Calculated properties

Calculations on Bi2PtIrO8 (No. 10) with r2SCAN yield a largest on-site spin moment (sphere-integrated) of 0.55 μB. Calculations on Hf6MnSb2 (No. 189) with r2SCAN yield a largest on-site spin moment (sphere-integrated) of 2.65 μB. Calculations on Ca2CoCu3Ge4 (No. 115) with r2SCAN yield a largest on-site spin moment (sphere-integrated) of 1.69 μB. With r2SCAN+U, we obtain for KCrSnO4 (No. 6) a largest on-site spin moment (sphere-integrated) of 2.48 μB. With r2SCAN, we obtain for InMoSbO6 (P42nm) a largest on-site spin moment (sphere-integrated) of 1.06 μB and an energy of the lowest competing magnetic order relative to the lowest altermagnetic order of -1.2 meV per magnetic atom. Calculations on FeCu4 (No. 166) with r2SCAN yield a largest on-site spin moment (sphere-integrated) of 2.92 μB. Calculations on LiPdAlF6 (No. 163) with r2SCAN yield a largest on-site spin moment (sphere-integrated) of 1.48 μB, an average spin splitting in the highest 1 eV of occupied states of 0.002 eV, a splitting between spin-up and spin-down bands averaged over the bottom 1 eV of empty states of 0.002 eV and an energy of the lowest competing magnetic order relative to the lowest altermagnetic order of 3.1 meV per magnetic atom. With r2SCAN+U, we obtain for La2MgMoO6 (No. 14) a largest on-site spin moment (sphere-integrated) of 1.08 μB and an energy of the lowest competing magnetic order relative to the lowest altermagnetic order of -2.7 meV per magnetic atom. Experimentally, Mn (α (A12), I-43m) has an ordered moment of 0.5 μB (for Mn, 24g2 site). Calculations on Mn (No. 229) with r2SCAN yield a largest on-site spin moment (sphere-integrated) of 3.84 μB and an energy of the lowest competing magnetic order relative to the lowest altermagnetic order of -87 meV per magnetic atom. With r2SCAN, we obtain for U4PdGa12 (No. 229) a largest on-site spin moment (sphere-integrated) of 2.32 μB and an energy of the lowest competing magnetic order relative to the lowest altermagnetic order of -26 meV per magnetic atom. With r2SCAN, we obtain for Cr4Al3 (No. 139) a largest on-site spin moment (sphere-integrated) of 2.37 μB. Calculations on Zr3Co2CuAl3 (No. 189) with r2SCAN yield a largest on-site spin moment (sphere-integrated) of 1.22 μB, an average spin splitting in the highest 1 eV of occupied states of 0.011 eV, a splitting between spin-up and spin-down bands averaged over the bottom 1 eV of empty states of 0.019 eV, a maximum spin polarisation of the current of 0.0 % and an energy of the lowest competing magnetic order relative to the lowest altermagnetic order of 29 meV per magnetic atom. With r2SCAN, we obtain for NbMoSn4 (I4/mcm) a largest on-site spin moment (sphere-integrated) of 0.69 μB and an energy of the lowest competing magnetic order relative to the lowest altermagnetic order of -36 meV per magnetic atom. With r2SCAN, we obtain for Hf4Mn3Co (No. 10) a largest on-site spin moment (sphere-integrated) of 3.41 μB. Calculations on Co4PdGa5 (No. 123) with r2SCAN yield a largest on-site spin moment (sphere-integrated) of 0.91 μB. Calculations on CoSeO3·H2O (P21/c) with r2SCAN+U+rVV10 yield a largest on-site spin moment (sphere-integrated) of 2.60 μB and an energy of the lowest competing magnetic order relative to the lowest altermagnetic order of -0.1 meV per magnetic atom. With r2SCAN, we obtain for CeNi12B6 (No. 36) a largest on-site spin moment (sphere-integrated) of 0.85 μB and an energy of the lowest competing magnetic order relative to the lowest altermagnetic order of -1.9 meV per magnetic atom. Calculations on BaSr3Co4O12 (No. 1) with r2SCAN+U yield a largest on-site spin moment (sphere-integrated) of 0.93 μB. Calculations on Ba4Ti2IrO10 (No. 64) with r2SCAN yield a largest on-site spin moment (sphere-integrated) of 0.45 μB and an energy of the lowest competing magnetic order relative to the lowest altermagnetic order of -1.8 meV per magnetic atom. Calculations on Mn2CrSe4 (P1) with r2SCAN yield a largest on-site spin moment (sphere-integrated) of 3.81 μB. Calculations on TiTaZn4 (No. 216) with r2SCAN yield a largest on-site spin moment (sphere-integrated) of 0.82 μB. Calculations on RbMnI3 (P-1) with r2SCAN+U+rVV10 yield a largest on-site spin moment (sphere-integrated) of 4.46 μB. Calculations on Ta2NiPd9 (No. 123) with r2SCAN yield a largest on-site spin moment (sphere-integrated) of 1.17 μB. With r2SCAN, we obtain for Ta3NbMn8 (No. 156) a largest on-site spin moment (sphere-integrated) of 2.83 μB. As measured, FeTaO4 (P42/mnm) has an ordered moment of 2.96 μB (for Fe, 77 K). With r2SCAN+U, we obtain for FeTaO4 (No. 12) a largest on-site spin moment (sphere-integrated) of 3.92 μB. Calculations on Sc8NiZn2 (No. 12) with r2SCAN yield a largest on-site spin moment (sphere-integrated) of 0.56 μB. Calculations on Ca2AlRuO6 (No. 123) with r2SCAN yield a largest on-site spin moment (sphere-integrated) of 1.35 μB. With r2SCAN+U+rVV10, we obtain for α-VO(HPO4)·2H2O a largest on-site spin moment (sphere-integrated) of 0.73 μB and an energy of the lowest competing magnetic order relative to the lowest altermagnetic order of -1.8 meV per magnetic atom. With r2SCAN+rVV10, we obtain for TlNpH2Br8 (P-1) a largest on-site spin moment (sphere-integrated) of 2.39 μB. With r2SCAN, we obtain for LaPtCrO6 (No. 163) a largest on-site spin moment (sphere-integrated) of 1.30 μB. Calculations on NiCl2·2H2O (No. 12) with r2SCAN+U+rVV10 yield a largest on-site spin moment (sphere-integrated) of 1.68 μB. With r2SCAN+U, we obtain for Co2Si(P2O7)2 (No. 15) a largest on-site spin moment (sphere-integrated) of 2.60 μB, an average spin splitting in the highest 1 eV of occupied states of 0.007 eV, a splitting between spin-up and spin-down bands averaged over the bottom 1 eV of empty states of 0.004 eV and an energy of the lowest competing magnetic order relative to the lowest altermagnetic order of 0.0 meV per magnetic atom.